Computed values

Compound, Symmetry, Functional, Mean distance between the cesium site and the 8 closest atoms [Å]
CsK2Ag3C6, No. 12, HSE06 hybrid DFT, 3.337